- BaF2(111) on SiS2(100): r2SCAN+rVV10 work of separation 0.15 J/m², shortest distance across 3.12 Å, interface dipole 0.13 eV
- Mo(110) on MoN(0001) (δ-MoN structure): r2SCAN+rVV10 work of separation 4.98 J/m², work of adhesion (at most twice the metal's surface energy) 4.98 J/m², contact angle 61 degrees, spacing 0.98 Å
- Ni2In3(10-10) on ZnSnAs2(110): r2SCAN+rVV10 (remark: this method failed a lab check: work of separation) work of separation 1.60 J/m²
- Cmcm LaRh(010) on I-42d CuPN2(101): r2SCAN+rVV10 (remark: this method failed a lab check: work of separation) work of separation 3.12 J/m²
- R-3 Pd20Te7(01-12) on Fm-3m ScAs(100): r2SCAN+rVV10 work of separation 1.61 J/m², shortest distance across 2.52 Å, contact potential 0.35 eV
- YPt2(110) on BP(110): r2SCAN+rVV10 (remark: this method failed a lab check: work of separation) work of separation 2.53 J/m²
- PbSe(100) on GdInO3(10-10): r2SCAN+rVV10 work of separation 1.20 J/m², shortest distance across 2.34 Å, interface dipole 0.87 eV
- P63/mmc Hf(10-10) on P-3m1 SrZn2P2(10-11): r2SCAN+rVV10 (remark: this method failed a lab check: work of separation) work of separation 2.03 J/m²
- RuTe2(111) on Al4C3(0001): r2SCAN+rVV10 work of separation 0.57 J/m², shortest distance across 2.85 Å, interface dipole 0.89 eV
- Pt(110) on Sb2S3(100): r2SCAN+rVV10 (remark: this method failed a lab check: work of separation) work of separation 1.78 J/m²
- P4/mbm YB4(100) on Cmc21 HfGeTe4(010): r2SCAN+rVV10 (remark: this method failed a lab check: work of separation) work of separation 1.18 J/m²
- ZnO(11-20) on AlInP2(112) [zincblende (110)]: r2SCAN+rVV10 work of separation 1.20 J/m², shortest distance across 1.68 Å, interface dipole 0.02 eV
- AlSe bilayer: r2SCAN+rVV10 (remark: this method failed a lab check: work of separation) work of separation 0.223 J/m²
- Zn3P2(001) on RuP2(101): r2SCAN+rVV10 work of separation 1.56 J/m², shortest distance across 2.14 Å, interface dipole -0.70 eV
- Zr-terminated SrZrO3(101) with a Cu(111) overlayer: r2SCAN+rVV10 (remark: this method failed a lab check: a work of adhesion's change between two substrates) work of separation 1.17 J/m², work of adhesion (at most twice the metal's surface energy) 1.17 J/m², contact angle 112 degrees
- LaSb(100) on VTc(100): r2SCAN+rVV10 work of separation 2.52 J/m², shortest distance across 2.65 Å, contact potential 0.01 eV